VSSe, sheet | MS2 | magnetic moment 0.33 μ_B/atom
In<sub>2</sub>CrO<sub>4</sub> (Fd-3m) | DFT (LDA) (remark: not the ground state) | magnetic moment 0.00 μ_B/atom
Cu<sub>5</sub>Pd<sub>5</sub>EuK (Cmm2) | revPBE+U | magnetic moment 0.58 μ_B/atom
Co3Cu3Cd2N2 (P-4m2), +1.6% biaxial strain in the (001) plane | DFT (PBEsol) | magnetic moment 0.19 μ_B/atom
Mn<sub>2</sub>In<sub>2</sub>N<sub>3</sub>Cl<sub>3</sub> (P-6m2) | DFT (PBEsol) | magnetic moment 0.69 μ_B/atom
Fe5Ni (P-6m2), on the lattice of Ru5Ni | DFT (LDA) | magnetic moment 2.25 μ_B/atom
SnNi<sub>3</sub> (R-3m), constrained to the Ni<sub>3</sub>Fe lattice | DFT (LDA) | magnetic moment 0.14 μ_B/atom
manganese dioxide (Pnnm), uniaxial strain ∥ [001]: +1% | DFT (PBEsol) | magnetic moment 0.00 μ_B/atom
Ru2Co3Cu5 (P-6m2) | WC | magnetic moment 0.38 μ_B/atom
CdMn<sub>4</sub>O<sub>8</sub> (R-3m) | DFT (r2SCAN) | magnetic moment 1.08 μ_B/atom
cubic VSrO<sub>3</sub> (Pm-3m) | WC | magnetic moment 0.00 μ_B/atom
Ba2CrO4 (Pnma) | DFT (r2SCAN) | magnetic moment 0.29 μ_B/atom
Sr2HfRuO6 (I4/m), +2.25% shear strain between [110] and [001] | DFT (PBE) | magnetic moment 0.20 μ_B/atom
VNbO4 (I-4m2), spins alternating (001) planes | DFT (PBEsol) | magnetic moment 0.00 μ_B/atom
Cr<sub>2</sub>Fe<sub>2</sub>NiO<sub>8</sub> (Cmce) | DFT (r2SCAN) | magnetic moment 0.62 μ_B/atom
TiMg<sub>4</sub>Sr (P-6m2) | DFT (LDA) (remark: doubtful) | magnetic moment 0.18 μ_B/atom
SbFeNi2O6 (R3), -2% biaxial strain in the (0001) plane | DFT (PBE) (remark: doubtful) | magnetic moment 0.50 μ_B/atom
NiCoRu (P2<sub>1</sub>/m) | DFT (PBE) | magnetic moment 0.48 μ_B/atom
CoFeMn<sub>2</sub> (Immm), +1.6% biaxial strain parallel to (001) | DFT (PBEsol) (remark: doubtful) | magnetic moment 1.67 μ_B/atom
Co<sub>2</sub>Ru (P-3m1) | DFT (PBE) (remark: not the ground state) | magnetic moment 0.91 μ_B/atom
Mn2PdZn (P4/mmm) | DFT (r2SCAN) (remark: not the ground state) | magnetic moment 2.07 μ_B/atom
holmium antimonide (Fm-3m), constrained to the HoBi lattice | DFT (PBE) | magnetic moment 1.88 μ_B/atom
NiPdPtFe (Pmmm), under 16 GPa pressure | DFT (PBE) | magnetic moment 1.14 μ_B/atom
Co<sub>7</sub>Cu (P4/mmm), -1.5% biaxial strain parallel to (001) | DFT (PBEsol) | magnetic moment 1.41 μ_B/atom